formula & symmetry & system & functional & remark & substitution energy [eV] \\
\hline
CaCo5 & P6/mmm & Hf substituting for Ca, 1 in 6 & DFT-PBEsol & - & -1.49 \\
tetragonal BiSnLa$_{6}$ & P4/mmm & In$_{\mathrm{Sn}}$ defect, 1 of 4 replaced & MACE-MPA-0 (machine-learned potential) & - & 0.79 \\
cubic PbSe$_{2}$ & Pa$\bar{3}$ & Bi$_{\mathrm{Se}}$ defect, 1 of 16 replaced & PET-MAD-S 1.6 (machine-learned potential) & - & 1.00 \\
D88 Ti$_{5}$Si$_{3}$ & - & Rh$_{\mathrm{Ti}}$ defect (8-fold site), 1 of 20 replaced & r2SCAN+SOC & - & 0.08 \\
tetragonal Ir$_{3}$Ru & P4/mmm & Cu$_{\mathrm{Ir}}$ defect (next to 8 Ir and 4 Ru), 1 of 24 replaced & PET-OMat-S (machine-learned potential) & - & 0.77 \\
orthorhombic SnFeAg$_{2}$Se$_{4}$ & Pmn2$_{1}$ & Sb$_{\mathrm{Sn}}$ defect, 1 of 4 replaced & r2SCAN+rVV10 & doubtful: it includes the strain energy of another functional's geometry & 1.12 \\
B2 VRu & Pm-3m & Ge substituting for V, 1 in 16 & PET-OMat-S (machine-learned potential) & - & -0.89 \\
SrPdSb & P63/mmc & Au substituting for Pd, 1 in 12 & DFT-r2SCAN & - & -0.06 \\
Cu2HgSnTe4 & I-42m & Lu substituting for Sn, 1 in 4 & DFT-HSE06 & - & -1.65 \\
hexagonal Sn$_{3}$Ti$_{5}$ & P6$_{3}$/mcm & Pb$_{\mathrm{Ti}}$ defect (8-fold site), 1 of 20 replaced & DFT-HSE06 & - & 3.42 \\
Ga5Al3N6P2 & Cm & Sn substituting for P (next to 3 Al and 1 Ga), 1 in 4 & r2SCAN+D3(BJ)-ATM & - & 4.68 \\
cubic Hf3N4 & I-43d & Pt substituting for Hf, 1 in 12 & DFT (LDA) & doubtful: it includes the strain energy of another functional's geometry & 8.39 \\
1T-TiS$_{2}$ & - & Ge$_{\mathrm{Ti}}$ defect, 1 of 9 replaced & r2SCAN+D3(BJ)-ATM+SOC & - & 4.26 \\
A15 SnNb$_{3}$ & - & Ca$_{\mathrm{Nb}}$ defect, 1 of 24 replaced & DFT-r2SCAN & - & 1.58 \\
WMo3S3Se5 & Pm & P substituting for S (site 1 of 3), 1 in 6 & DFT (LDA) & doubtful: it includes the strain energy of another functional's geometry & 1.75 \\
tetragonal Al$_{2}$CuPt$_{2}$ & P4/mbm & Au$_{\mathrm{Pt}}$ defect, 1 of 12 replaced & SOGGA & doubtful: it includes the strain energy of another functional's geometry & 1.32 \\
rhombohedral AlCoIrTa & R3m & Ge$_{\mathrm{Al}}$ defect, 1 of 8 replaced & DFT-HSE06 & doubtful: it includes the strain energy of another functional's geometry & 2.10 \\
trigonal AlSc$_{5}$N$_{6}$ & P$\bar{3}$m1 & Y$_{\mathrm{Sc}}$ defect (site 3 of 3), 1 of 20 replaced & r2SCAN+D3(BJ) & - & 1.28 \\
tetragonal Sn$_{2}$Ca$_{4}$N & I4$_{1}$/amd & P$_{\mathrm{N}}$ defect, 1 of 4 replaced & DFT-r2SCAN & - & 0.72 \\
tetragonal W$_{2}$Ta & I4/mmm & Ti$_{\mathrm{W}}$ defect, 1 of 18 replaced & PET-OMat-S (machine-learned potential) & - & 0.25 \\
tetragonal Ru$_{2}$CaP$_{2}$ & I4/mmm & Sr$_{\mathrm{Ca}}$ defect, 1 of 5 replaced & TM & doubtful: it includes the strain energy of another functional's geometry & 0.32 \\
hexagonal Co$_{3}$ZrB$_{2}$ & P6/mmm & C$_{\mathrm{B}}$ defect, 1 of 12 replaced & r2SCAN+SOC & - & 1.15 \\
tetragonal BiGaPt$_{2}$Zr$_{2}$ & I$\bar{4}$2d & Si$_{\mathrm{Ga}}$ defect, 1 of 4 replaced & DFT-r2SCAN & - & 0.82 \\
tetragonal BiSc$_{4}$Te$_{3}$ & I4/mmm & Pb$_{\mathrm{Bi}}$ defect, 1 of 4 replaced & PET-OMat-S (machine-learned potential) & - & 0.28 \\
orthorhombic Sn$_{8}$CuY$_{4}$ & Pmm2 & Sc$_{\mathrm{Y}}$ defect (site 3 of 4), 1 of 8 replaced & DFT-PBEsol & - & 0.51 \\
trigonal ordered Hf$_{0.5}$Zr$_{0.5}$SeTe & P$\bar{3}$m1 & Bi$_{\mathrm{Se}}$ defect (next to 3 Hf), 1 of 16 replaced & r2SCAN+SOC & doubtful: it includes the strain energy of another functional's geometry & 2.67 \\
hexagonal ordered Hg$_{0.5}$Zn$_{0.5}$S$_{0.5}$Te$_{0.5}$ & P6$_{3}$mc & As$_{\mathrm{Te}}$ defect, 1 of 8 replaced & MACE-MPA-0+D3(BJ) (machine-learned potential) & - & 0.82 \\
tetragonal CrV$_{7}$ & I4/mmm & Ni$_{\mathrm{Cr}}$ defect, 1 of 4 replaced & DFT-HSE06 & - & -1.78 \\
tetragonal AlIn$_{2}$As$_{2}$Sb & I$\bar{4}$m2 & S$_{\mathrm{As}}$ defect, 1 of 10 replaced & PET-MAD-S 1.6 (machine-learned potential) & - & -0.33 \\
Nb4InGaB2 & P-6m2 & Ge substituting for Ga, 1 in 4 & DFT-PBEsol & - & -0.33 \\
monoclinic ordered W$_{0.25}$Mo$_{0.75}$S$_{1.75}$Te$_{0.25}$ & Pm & Nb$_{\mathrm{Mo}}$ defect (site 2 of 3), 1 of 12 replaced & HSE06+D3(BJ) & doubtful: it includes the strain energy of another functional's geometry & -0.45 \\
A15 Mo$_{3}$Ge & Pm$\bar{3}$n & Zn$_{\mathrm{Ge}}$ defect, 1 of 8 replaced & r2SCAN-L & doubtful: it includes the strain energy of another functional's geometry & 0.23 \\